First-principles data

Task: estimate the r2SCAN meta-GGA result for MgCdZnTe3 (Imm2).
Answer: length of lattice vector a 4.491 Å, lattice parameter b 4.500 Å and c 19.27 Å

Task: estimate the DFT (PBEsol) result for MnNiSe3 (R-3).
Answer: length of lattice vector a 6.152 Å, c 15.76 Å, density ρ 6.761 g cm⁻³, average nearest-neighbor distance 2.391 Å and closest atom–atom distance 2.382 Å